r2SCAN meta-GGA predicts that tetragonal strontium platinum zinc germanide Sr2PtZn3Ge4 [P-4m2] has an interband part of Im ε(ω) at a photon energy of 0.5 eV of 72, an interband part of Im ε(ω) at a photon energy of 0.75 eV of 51, an interband part of Im ε(ω) at a photon energy of 1 eV of 42, an interband part of Im ε(ω) at a photon energy of 1.25 eV of 20, an interband part of Im ε(ω) at a photon energy of 1.5 eV of 10 and an interband part of Im ε(ω) at a photon energy of 2 eV of 8.6.
r²SCAN+rVV10 gives hexagonal calcium carbide CaC18 [P-62m] an interband part of Im ε(ω) at a photon energy of 3 eV of 2.3 and an interband part of Im ε(ω) at a photon energy of 5 eV of 3.2.
r2SCAN meta-GGA gives orthorhombic Ba-In-Al compound BaIn2Al [Cmcm] an interband part of Im ε(ω) at a photon energy of 0.5 eV of 35, an interband part of Im ε(ω) at a photon energy of 0.75 eV of 35, an interband part of Im ε(ω) at a photon energy of 1 eV of 34, an interband part of Im ε(ω) at a photon energy of 1.25 eV of 26, an interband part of Im ε(ω) at a photon energy of 1.5 eV of 25 and an interband part of Im ε(ω) at a photon energy of 2 eV of 28.
r2SCAN meta-GGA predicts that tetragonal Au-Zn-Bi compound Au5Zn4Bi [P4/mmm] has an interband part of Im ε(ω) at a photon energy of 3 eV of 7.2 and an interband part of Im ε(ω) at a photon energy of 5 eV of 3.8.